Computed values

## SrTiTeO6 [P312]
Boltzmann equation in r2SCAN results
share of the lattice thermal conductivity that is tunnelling between modes at 300 K by the Boltzmann equation in r2SCAN: 3.10 %
ratio of the best direction's lattice thermal conductivity to the worst's at 300 K by the Boltzmann equation in r2SCAN: 1.71
lattice thermal conductivity in its worst direction at 300 K by the Boltzmann equation in r2SCAN: 4.02 W/(m K)
mean width of the phonons, as a share of their frequency, at 300 K by the Boltzmann equation in r2SCAN: 1.77 %
mean lattice thermal conductivity at 300 K by the Boltzmann equation in r2SCAN: 5.93 W/(m K)
mean lattice thermal conductivity in r2SCAN at 300 K in grains of 20 nm: 2.7 W/(m K)